1. rhombohedral ZnLaAsO (R-3m): r2SCAN+SOC valence-band spin splitting 0.00 meV, coefficient α of the SOC-induced valence-band spin splitting 0.00 eV Å, conduction-band spin splitting 0.00 meV, k-linear conduction-band spin-splitting coefficient 0.00 eV Å
2. triclinic C24H32N6NiO12 (P-1): r2SCAN+rVV10 magnetic moment 0.0 Bohr magnetons per atom
3. NbWPd (P4/nmm): r2SCAN formation energy -0.2 eV per atom
4. Tl2UO4 (I4/mmm): r2SCAN volume 19 Å^3/atom
5. monoclinic ScRb3O3 (C2/m): r2SCAN volume 22 Å^3/atom
6. monoclinic Au2NiLa6 (P21/c): r2SCAN volume 32 Å^3/atom
7. Ta4InC2S (P-6m2): r2SCAN shortest Ta–C distance 2.17 Å, shortest Ta–S distance 2.58 Å, shortest Ta–In distance 3.03 Å
8. Sc6SbSe3 (P21/m): r2SCAN N_3d(E_F) of Sc in states/(eV·Sc atom) 0.87, N_5s(E_F) of Sb in states/(eV·Sb atom) 0.007, N_5p(E_F) of Sb in states/(eV·Sb atom) 0.052, N_4p(E_F) of Se in states/(eV·Se atom) 0.049
9. tetragonal ZnNi2HfSb2 (I-42d): r2SCAN Im ε_inter at ħω = 3 eV 16, Im ε_inter at ħω = 5 eV 11
10. monoclinic AlNa2F6 (P21/c): r2SCAN volume 13 Å^3/atom
11. monoclinic Cm(SO4)Cl (P21/c): r2SCAN magnitude of C_Q(Cl) 8.70 MHz, highest-frequency Cl NQR line 4.50 MHz
12. tetragonal Zn4Au3La (P4/mmm): r2SCAN Re(ε) at 633 nm -13, Im(ε) at 633 nm 12
13. Ti4CrSi3 (I4/mcm): r2SCAN mean Bader atomic volume of titanium 10.9 Å3, mean Bader atomic volume of chromium 12.5 Å3, mean Bader atomic volume of silicon 20.1 Å3
14. tetragonal Ir4MnLa2P3 (P-4m2): r2SCAN zz component of the La electric-field-gradient tensor in its principal axis system 2.41 ×10²¹ V/m², EFG asymmetry (La) 0.79, magnitude of C_Q(La) 12.0 MHz, highest-frequency La NQR line 2.40 MHz, zz component of the Mn electric-field-gradient tensor in its principal axis system 1.52 ×10²¹ V/m², EFG asymmetry (Mn) 0.00
15. monoclinic TiPtS4 (C2/m): r2SCAN+rVV10 in-plane electron effective mass 0.38 mₑ, density-of-states mass of conduction electrons 1.7 mₑ, 300 K effective density of conduction-band states N_C 5.7e+19 cm⁻³, energy separation to the next conduction band 0.80 eV, hole mass 0.86 mₑ, effective hole mass in the layer plane 1.6 mₑ
16. triclinic HfCu2TlBr8 (P-1): HSE06 calculated band gap 0.9 eV
17. tetragonal Be2Eu2GeO7 (P-421m): r2SCAN crystal density 6.17 g/cm³
18. RbKPb2Bi2 (Imm2): r2SCAN+rVV10 formation energy -0.4 eV per atom
19. tetragonal Cu4La3P4F2 (I4/mmm): r2SCAN mean Bader atomic volume of lanthanum 19.8 Å3, mean Bader atomic volume of copper 12.2 Å3, mean Bader atomic volume of phosphorus 21.1 Å3, mean Bader atomic volume of fluorine 12.5 Å3
20. hexagonal AuY4N3 (P63/mmc): r2SCAN volume 17 Å^3/atom
21. tetragonal Zn2ZrLa (P4/mmm): r2SCAN formation energy -0.3 eV per atom
22. orthorhombic BiAgCa (Pnma): r2SCAN+rVV10 CIELAB lightness L* 76, CIE a* -1, CIELAB b* -4, CIELAB chroma C* 4
23. monoclinic AlIn4S6 (Cc): r2SCAN+rVV10 44 component of the elastic stiffness tensor in Voigt notation 16.2 GPa, 55 component of the elastic stiffness tensor in Voigt notation 12.4 GPa, 66 component of the elastic stiffness tensor in Voigt notation 14.0 GPa, 15 component of the elastic stiffness tensor in Voigt notation -5.7 GPa, 25 component of the elastic stiffness tensor in Voigt notation -0.9 GPa, 35 component of the elastic stiffness tensor in Voigt notation -0.3 GPa
24. monoclinic VRhCa2O6 (P21/c): r2SCAN shifted to the HSE06 gap refractive index at 589 nm in a direction 47° from the a axis 3.74, principal index of refraction at λ = 589 nm with vibration direction 12° from c 3.76, RI at 589 nm (along b) 3.98